DFT results

## TiNbMo$_2$ (C2/m, #12)
MACE-MPA-0 (machine-learned potential) results
formation energy: -0.1 eV/atom

## RuCo$_4$ (C2/m, #12)
MACE-MPA-0 (machine-learned potential) results
volume: 12 Å³/atom

## Fe$_2$CoNiB$_4$ (Pmm2, #25), superlattice with a 1 + 1 repeat
WC results
largest spin moment on one atom: 0.731 μB

## boron nitride, sheet, bilayer, 0° twist, N atop B
LDA results
remark: doubtful
ionization energy: 6.0 eV